First-principles data

We ran GGA-PBEsol on trigonal ordered Rb0.5Na0.5PbBi [P3m1] and found that its volume per atom is 37.2 A^3/atom. When tetragonal In2GaPSb2 [I-4m2] is calculated with DFT-LDA, the volume per atom is 28.7 A^3/atom. We ran GGA-PBEsol on Au5AgP [P4/mmm] and found that its average DOS within approximately ±0.2 eV of the Fermi level is 0.326 states/eV per atom. We ran GGA-PBEsol on A15 Nb3Si [Pm-3n] ((001) in-plane biaxial strain of -2.25%) (remark: doubtful) and found that its E_strained − E_unstrained is 20.24 meV per atom. We ran GGA-PBEsol on rhombohedral gallium aluminum phosphide Ga2Al5P7 [R3m] ([11-20] axis strained uniaxially by +2%) and found that its average electron effective mass is 0.35 mₑ. When Ba2SnGeO6 [P4/mmm] (on the lattice of Ba2SnPbO6) is calculated with SOGGA, the average DOS within approximately ±0.2 eV of the Fermi level is 0.294 states/eV per atom. We ran rVV10 on hexagonal SbS [P6_3mc] and found that its E − E(P-3m1) is 404.7 meV per atom. When Zn3Pb5Se4Te4 [Cm] is calculated with DFT-LDA, the directional harmonic mean hole mass ⟨1/mh*⟩⁻¹ is 0.503 mₑ.